DFT results

* C interstitial (C_i) near the interface, nitrided SiO₂ on 4H-SiC polar faces, 0.4 Å into the 4H-SiC from interface 1, the Si face, (0001), of 4H-SiC against nitrided SiO2, bonded to 4 Si at charge +2, bonded to 4 Si at charge -2: HISS (remark: one site in one model; the defect moves or rebonds away from this site; the same calculation in HSE06 missed its lab check) transition level above valence band of 4H-SiC (+1/0) 1.54 eV, transition level above valence band of 4H-SiC (0/-1) 2.57 eV, transition level above valence band of 4H-SiC (-1/-2) 3.24 eV